Calculated properties

r2SCAN run on 4H-SiC (P63mc), As on Si's site next to Mg on Si's site, in its lowest form at each charge (remark: not checked against measurements) finished: lowest eigenvalue of the elastic dipole tensor in charge state 0 (positive for lattice expansion) = 9.8 eV, middle principal value of the elastic dipole tensor P_ij at q = 0 (positive = expands the crystal) = 14.1 eV, elastic dipole tensor, max. principal value (q = 0, > 0 for expansion) = 15.9 eV
DD-r²SCAN run on low quartz (silica), Zr incorporated on the Si sublattice complexed with Zr incorporated on the Si sublattice, most favourable atomic arrangement for each defect charge (remark: the pair may not be bound; not checked against measurements) finished: lowest eigenvalue of the elastic dipole tensor in charge state 0 (positive for lattice expansion) = 5.0 eV, middle principal value of the elastic dipole tensor P_ij at q = 0 (positive = expands the crystal) = 5.9 eV, elastic dipole tensor, max. principal value (q = 0, > 0 for expansion) = 16.8 eV
r2SCAN run on m-hafnium oxide, Ba incorporated on the Hf sublattice complexed with N incorporated on the O sublattice, most favourable atomic arrangement for each defect charge (remark: not checked against measurements) finished: min eig(P_ij), elastic dipole tensor, q = +3, E_F − E_VBM = 0 (positive for expansion) = 12.7 eV, P_2 (principal elastic dipole components ordered P_1 ≤ P_2 ≤ P_3, positive = expansive), q = +3, E_F = E_VBM = 24.3 eV, highest principal component of the elastic dipole tensor, P_max (charge state +3, Fermi level at the valence band maximum, positive for expansion of the host) = 37.2 eV
r2SCAN run on beta-gallium oxide (C2/m, no. 12), Hf incorporated on the Ga sublattice complexed with N incorporated on the O sublattice, most favourable atomic arrangement for each defect charge (remark: the pair may not be bound; not checked against measurements) finished: min eig(P_ij), elastic dipole tensor, q = +2, E_F − E_VBM = 0 (positive for expansion) = -0.3 eV, P_2 (principal elastic dipole components ordered P_1 ≤ P_2 ≤ P_3, positive = expansive), q = +2, E_F = E_VBM = 15.7 eV, highest principal component of the elastic dipole tensor, P_max (charge state +2, Fermi level at the valence band maximum, positive for expansion of the host) = 16.9 eV
HSE06 run on zircon-type hafnium silicate, Cl incorporated on the O sublattice complexed with a vacant O site, in the lowest-energy configuration along its migration path (remark: not checked against measurements) finished: min eig(P_ij), elastic dipole tensor, q = +1, E_F − E_VBM = 0 (positive for expansion) = -2.6 eV, P_2 (principal elastic dipole components ordered P_1 ≤ P_2 ≤ P_3, positive = expansive), q = +1, E_F = E_VBM = 5.4 eV, highest principal component of the elastic dipole tensor, P_max (charge state +1, Fermi level at the valence band maximum, positive for expansion of the host) = 22.5 eV
DD-r²SCAN run on theta-alumina, F incorporated on the O sublattice complexed with Hf incorporated on the Al sublattice, most favourable atomic arrangement for each defect charge (remark: the supercell may bias an open shell's anisotropy; not checked against measurements) finished: min eig(P_ij), elastic dipole tensor, q = -1, E_F − E_VBM = 0 (positive for expansion) = 16.9 eV, P_2 (principal elastic dipole components ordered P_1 ≤ P_2 ≤ P_3, positive = expansive), q = -1, E_F = E_VBM = 22.0 eV, highest principal component of the elastic dipole tensor, P_max (charge state -1, Fermi level at the valence band maximum, positive for expansion of the host) = 23.0 eV
DD-r²SCAN run on gallium nitride, Ir incorporated on the Ga sublattice, most favourable atomic arrangement for each defect charge (remark: not checked against measurements) finished: min eig(P_ij), elastic dipole tensor, q = +1, E_F − E_VBM = 0 (positive for expansion) = -0.3 eV, P_2 (principal elastic dipole components ordered P_1 ≤ P_2 ≤ P_3, positive = expansive), q = +1, E_F = E_VBM = 4.9 eV, highest principal component of the elastic dipole tensor, P_max (charge state +1, Fermi level at the valence band maximum, positive for expansion of the host) = 11.6 eV
r2SCAN run on cuprite (cuprous oxide), interstitial K atom, in the lowest-energy configuration along its migration path (remark: a rival form or path lies close; not checked against measurements) finished: min eig(P_ij), elastic dipole tensor, q = +1, E_F − E_VBM = 0 (positive for expansion) = 13.0 eV, P_2 (principal elastic dipole components ordered P_1 ≤ P_2 ≤ P_3, positive = expansive), q = +1, E_F = E_VBM = 15.2 eV, highest principal component of the elastic dipole tensor, P_max (charge state +1, Fermi level at the valence band maximum, positive for expansion of the host) = 15.8 eV